Simulation summary

rutile SnO2 (space group P4_2/mnm, No. 136), scandium-on-tin substitution (Sc_Sn), charge 0, spin 1/2, about Cs symmetry, nucleus: O with 2 Sn at 2.03 to 2.05 Å and 1 Sc at 2.09 Å, 2.95 Å from the atom with the most spin, mean of 2 alike
functional: DD-PBE0 on HSE06 geometries
¹⁷O isotropic hyperfine coupling constant: -3.76 MHz
anisotropic part b of the ¹⁷O hyperfine interaction (A∥ = a_iso + 2b): -4.27 MHz
C_Q(¹⁷O): 4.99 MHz
net spin within the atom's Voronoi cell: 0.023 electrons

α-quartz SiO2 (space group P3221), Ge on Si's site next to Zr on Si's site, charge -1, spin 1/2, about C1 symmetry, nucleus: O with 1 Si at 1.59 Å and 1 Ge at 1.83 Å, 1.83 Å from the atom with the most spin
functional: DFT-HSE06
remark: a lower, rearranged state exists
¹⁷O isotropic hyperfine coupling constant: -140 MHz
anisotropic part b of the ¹⁷O hyperfine interaction (A∥ = a_iso + 2b): -20.2 MHz
C_Q(¹⁷O): -4.63 MHz
EFG asymmetry (V_xx − V_yy)/V_zz: 0.60
net spin within the atom's Voronoi cell: 0.131 electrons
s-projected spin magnetization within the atom's PAW sphere: 0.016 electrons

alpha-Al2O3 (space group R-3c, No. 167), hydrogen-calcium pair (H_i–Ca_Al), charge +2, spin 1, about C1 symmetry, nucleus: O with 3 Al at 1.86 to 1.94 Å and 1 Ca at 2.15 Å, 2.15 Å from the atom with the most spin
functional: DFT-HSE06
¹⁷O isotropic hyperfine coupling constant: -32.7 MHz
anisotropic part b of the ¹⁷O hyperfine interaction (A∥ = a_iso + 2b): -32.8 MHz
C_Q(¹⁷O): -6.04 MHz
EFG asymmetry (V_xx − V_yy)/V_zz: 0.28
net spin within the atom's Voronoi cell: 0.391 electrons
s-projected spin magnetization within the atom's PAW sphere: 0.011 electrons

monoclinic HfO2, tantalum-carbon pair (Ta_Hf–C_O), charge 0, spin 1/2, on the O site with 4 Hf at a mean 2.20 Å, about C1 symmetry, nucleus: O with 3 Hf at 2.13 to 2.29 Å and 1 Ta at 2.26 Å, 2.62 Å from the atom with the most spin
functional: DFT-HSE06
remark: this charge is never the stable one
¹⁷O isotropic hyperfine coupling constant: -15.7 MHz
anisotropic part b of the ¹⁷O hyperfine interaction (A∥ = a_iso + 2b): -4.65 MHz
C_Q(¹⁷O): -1.56 MHz
EFG asymmetry (V_xx − V_yy)/V_zz: 0.51
net spin within the atom's Voronoi cell: 0.029 electrons
s-projected spin magnetization within the atom's PAW sphere: 0.002 electrons

ordered Hf0.5Zr0.5O2 (space group Pc, No. 7), silicon-scandium pair (Si_Hf–Sc_Hf), polar orthorhombic phase, Hf and Zr in alternate (001) planes, charge 0, spin 1/2, about C1 symmetry, nucleus: O with 1 Sc at 2.04 Å, 1 Zr at 2.10 Å and 1 Hf at 2.17 Å, 2.93 Å from the atom with the most spin
functional: DFT-HSE06
remark: a lower, rearranged state exists
¹⁷O isotropic hyperfine coupling constant: -4.66 MHz
anisotropic part b of the ¹⁷O hyperfine interaction (A∥ = a_iso + 2b): -3.66 MHz
C_Q(¹⁷O): 1.39 MHz
EFG asymmetry (V_xx − V_yy)/V_zz: 0.48
net spin within the atom's Voronoi cell: 0.020 electrons
s-projected spin magnetization within the atom's PAW sphere: 0.001 electrons

monoclinic ZrO2, nitrogen-chlorine pair (N_O–Cl_O), charge -1, spin 1/2, on the O site with 4 Zr at a mean 2.21 Å and the O site with 3 Zr at a mean 2.09 Å, about C1 symmetry, nucleus: O with 4 Zr at 2.10 to 2.31 Å, 2.1 Å from the atom with the most spin
functional: DD-PBE0 on HSE06 geometries
¹⁷O isotropic hyperfine coupling constant: 1.56 MHz
anisotropic part b of the ¹⁷O hyperfine interaction (A∥ = a_iso + 2b): -6.58 MHz
C_Q(¹⁷O): -0.42 MHz
net spin within the atom's Voronoi cell: 0.071 electrons

tetragonal SrTiO3, vanadium-on-titanium substitution, charge -1, spin 1, about C1 symmetry, nucleus: O with 1 Ti at 1.84 Å, 1 V at 2.03 Å and 2 Sr at 2.67 to 2.69 Å, 2.03 Å from the atom with the most spin
functional: DFT-HSE06
remark: some of the distortion may be the host's own
¹⁷O isotropic hyperfine coupling constant: 4.11 MHz
anisotropic part b of the ¹⁷O hyperfine interaction (A∥ = a_iso + 2b): 0.36 MHz
C_Q(¹⁷O): -0.92 MHz
EFG asymmetry (V_xx − V_yy)/V_zz: 0.04
net spin within the atom's Voronoi cell: 0.025 electrons
s-projected spin magnetization within the atom's PAW sphere: -0.001 electrons

HfSiO4 (space group I4_1/amd, No. 141), vacancy-titanium pair (V_O–Ti_Hf), charge -2, spin 1, about Cs symmetry, nucleus: O with 1 Si at 1.61 Å, 1 Hf at 2.17 Å and 1 Ti at 2.21 Å, 2.21 Å from the atom with the most spin, mean of 2 alike
functional: r2SCAN on HSE06 geometries
remark: in a test radical the isotropic part was over 25% off the all-electron value
¹⁷O isotropic hyperfine coupling constant: 1.16 MHz
anisotropic part b of the ¹⁷O hyperfine interaction (A∥ = a_iso + 2b): -0.62 MHz

argutite (GeO2), copper-on-germanium substitution (Cu_Ge), charge 0, spin 3/2, about Cs symmetry, nucleus: O with 2 Ge at 1.97 to 2.02 Å and 1 Cu at 1.98 Å, 1.98 Å from the atom with the most spin
functional: PBEsol on HSE06 geometries
remark: not a gapped ground state in this method
¹⁷O isotropic hyperfine coupling constant: -19.0 MHz
anisotropic part b of the ¹⁷O hyperfine interaction (A∥ = a_iso + 2b): -10.4 MHz
C_Q(¹⁷O): 1.89 MHz
net spin within the atom's Voronoi cell: 0.502 electrons

monoclinic Ga2O3, iron-fluorine pair (Fe_Ga–F_O), charge +1, spin 5/2, on the O site with 3 Ga at a mean 1.91 Å and the Ga site with 6 O at a mean 2.00 Å, about C1 symmetry, nucleus: O with 2 Ga at 1.84 to 1.85 Å and 1 Fe at 1.93 Å, 1.93 Å from the atom with the most spin
functional: DD-PBE0 on HSE06 geometries
¹⁷O isotropic hyperfine coupling constant: -15.1 MHz
anisotropic part b of the ¹⁷O hyperfine interaction (A∥ = a_iso + 2b): 1.73 MHz
C_Q(¹⁷O): 5.73 MHz
net spin within the atom's Voronoi cell: 0.123 electrons

rutile TiO2 (space group P42/mnm), Co on Ti's site, charge +2, spin 3/2, about Cs symmetry, nucleus: O with 3 Ti at 1.93 to 2.01 Å, 2.78 Å from the atom with the most spin
functional: DD-PBE0 on HSE06 geometries
remark: a lower, rearranged state exists
¹⁷O isotropic hyperfine coupling constant: -2.73 MHz
anisotropic part b of the ¹⁷O hyperfine interaction (A∥ = a_iso + 2b): 1.40 MHz
C_Q(¹⁷O): 1.65 MHz
net spin within the atom's Voronoi cell: 0.045 electrons